First-principles data

- (001)-oriented Rb2Ag2PdTe3 surface (space group P21/m): RPBE (remark: relaxed again to a volume 18% larger than its try's) E_ads(O) from RPBE 1.53 eV
- Ti7WC8 (space group Fm-3m), (100) surface, slab: large: RPBE E_ads(O) from RPBE 0.30 eV, DFT-RPBE OH adsorption energy 0.23 eV, DFT-RPBE adsorption energy of atomic oxygen minus that of OH 0.07 eV
- (0001)-oriented Co5Ge surface (space group P-62m): RPBE E_ads(O) from RPBE -0.09 eV
- (100)-oriented Li6Rh4Pt8Ge3Si3 surface (space group C2/m): RPBE E_ads(O) from RPBE 0.25 eV, DFT-RPBE CO adsorption energy -1.00 eV, DFT-RPBE adsorption energy of atomic oxygen minus that of CO 1.24 eV